First-principles data

- Ga6Te2Se3S in P3m1: rev-vdW-DF2 reciprocal of the direction-averaged inverse hole effective mass 0.248 mₑ, shear modulus (VRH average) 18.15 GPa, polycrystalline Young's modulus (Hill) 44.98 GPa, elastic stiffness c11 83.73 GPa, elastic stiffness c12 21.20 GPa
- rutile-type SiO$_2$: LAK (remark: doubtful: it includes the strain energy of another functional's geometry) E$_f$ -2.85 eV/atom; vs measured: formation enthalpy = -874.4 kJ/mol, or -3.0207 eV/atom (stishovite, 298 K)